## C at the Σ9 (111)/(-1-15)[1-10] asymmetric tilt grain boundary in fcc Cu, interstitial, 1.0 solute atoms per nm²
r²SCAN + Landauer transport results
remark: this method missed its lab check on pure metals' clean boundaries; a lower structure may exist; may not be converged
solute-induced increase in specific grain boundary resistance: 0.095 fΩ m²
resistance-area product: 0.237 fΩ m²
mean electron reflection probability for incidence from the (111) grain: 20.6 %
mean electron reflection probability for incidence from the (-1-15) grain: 21.5 %
conductance per area from the Landauer formula: 0.8864 ×10¹⁵ S/m²

## P at the (10-13)[1-210] symmetric tilt grain boundary in hcp Ru, on Ru sites, solute coverage 1.5 atoms/nm²
LAK + Landauer transport results
remark: the same calculation in r2SCAN missed its lab check on pure metals' clean boundaries; may not be converged
solute-induced increase in specific grain boundary resistance: 0.088 fΩ m²
resistance-area product: 0.407 fΩ m²
mean electron reflectance: 41.9 %
conductance per area from the Landauer formula: 1.030 ×10¹⁵ S/m²

## CsCl-type RuAl Σ3 (112)[1-10] symmetric tilt boundary with Mg replacing Ru, boundary loaded with 4.59 solute atoms per nm²
PBEsol + Landauer transport results
remark: the same calculation in r2SCAN missed its lab check on pure metals' clean boundaries; the solute changed the boundary's structure; may not be converged
solute-induced increase in specific grain boundary resistance: 1.21 fΩ m²
resistance-area product: 1.84 fΩ m²
mean electron reflectance: 71.5 %
conductance per area from the Landauer formula: 0.3894 ×10¹⁵ S/m²

## interstitial O atom at the 48.9° asymmetric Σ51 grain boundary (1 -4 0)/(-10 -2 7) of bcc Mo, MLIP stability rank 2/121 (rank 1 most stable), solute coverage 0.81 atoms/nm²
r²SCAN + Landauer transport results
remark: this method missed its lab check on pure metals' clean boundaries
solute-induced increase in specific grain boundary resistance: 0.036 fΩ m²
resistance-area product: 1.05 fΩ m²
mean electron reflection probability for incidence from the (1 -4 0) grain: 57.2 %
mean electron reflection probability for incidence from the (-10 -2 7) grain: 55.0 %
conductance per area from the Landauer formula: 0.5322 ×10¹⁵ S/m²

## C at the Σ5 (310)[001] symmetric tilt grain boundary in fcc Rh, interstitial, 1.09 solute atoms per nm²
r²SCAN + Landauer transport results
remark: this method missed its lab check on pure metals' clean boundaries; may not be converged
solute-induced increase in specific grain boundary resistance: 0.002 fΩ m²
resistance-area product: 0.526 fΩ m²
mean electron reflectance: 55.4 %
conductance per area from the Landauer formula: 1.054 ×10¹⁵ S/m²

## Cl at the asymmetric 52.2° grain boundary (3 -4 0)/(2 -11 10) (Σ75) in CsCl-type NiAl, lowest arrangement found, 3.25 solute atoms per nm²
LAK + Landauer transport results
remark: the same calculation in r2SCAN missed its lab check on pure metals' clean boundaries; the solute changed the boundary's structure; a lower structure may exist; may not be converged
solute-induced increase in specific grain boundary resistance: 0.392 fΩ m²
resistance-area product: 1.17 fΩ m²
mean electron reflection probability for incidence from the (3 -4 0) grain: 54.4 %
mean electron reflection probability for incidence from the (2 -11 10) grain: 54.9 %
conductance per area from the Landauer formula: 0.4670 ×10¹⁵ S/m²